1. tetragonal LiO₄I in I4₁/a: DFT-PBE lowest optical phonon at the zone centre (negative if imaginary) 34.55 cm⁻¹, mean electronic relative permittivity 2.956, long-wavelength refractive index (mean over directions) 1.719, birefringence (extraordinary less ordinary index) 0.010
2. cubic CdMg in Pm-3m: DFT (LDA) density of states within about 0.2 eV of the Fermi level 0.354 states/eV per atom, mean Fermi velocity 13.20 10⁵ m/s
3. trigonal CdPbSSe in P3m1: DFT-PBEsol lowest optical phonon at the zone centre (negative if imaginary) 17.73 cm⁻¹, mean electronic relative permittivity 7.466, long-wavelength refractive index (mean over directions) 2.732
4. In₆Se₅S, sheet, strained +1.2% along both in-plane axes: DFT-PBEsol calculated band gap 1.47 eV
5. Pb2TiSnO6 in P4mm, +3.6% biaxial strain in the (110) plane: DFT-PBE mean electron effective mass 0.47 m_e
6. rhombohedral InAlPAs in R3m, (0001) plane strained biaxially by +1%: DFT-PBEsol (remark: without LO-TO splitting) highest zone-center phonon frequency 365 cm-1
7. hexagonal InGaTe₂ in P-6m2: DFT-HSE06 (remark: doubtful: the step to a band edge, which was taken from another method's bands, may not hold here) calculated band gap 0.74 eV
8. monoclinic Sc₃B₅As₈ in Pm: DFT-r2SCAN formation energy -0.24 eV/atom
9. KScPBr in R3m: DFT-PBE elastic constant C33 58.47 GPa, elastic constant C44 15.43 GPa, Poisson's ratio (Hill average) 0.277, longitudinal speed of sound in a polycrystal 4.380 km/s, transverse speed of sound in a polycrystal 2.434 km/s, elastic Debye temperature 268.5 K
10. Mo3WS8 in Imm2: rev-vdW-DF2 volume 17.9 Å³/atom
11. monoclinic Ir₂PtNiSi₄ in Pm: MACE-MPA-0 (machine-learned potential) formation energy -0.65 eV/atom
12. hexagonal AuAgNi₂In₂ in P-6m2: DFT-PBE volume 17.1 Å³/atom